Computed values

Formula & System & Theory & Remark & Mean length of the Si-Mo bonds to the surface [Å] & Mean length of the C-Mo bonds to the surface [Å] & Mean Bader charge of a molecule's largest adsorbed fragment [e] & Change in the cell's dipole moment from the uninhibited surface (positive if its positive end points outward) [e Å] \\
\hline
pristine Mo(110) & inhibitor layer of chlorotrimethylsilane (bound by SiMe3Cl → SiC3H9* + Cl*), 1.54 nm² cell, 0.7 molecules per nm² & r²SCAN+rVV10 & its electronic state is in doubt & 2.65 & 2.69 & -0.35 & 0.57 \\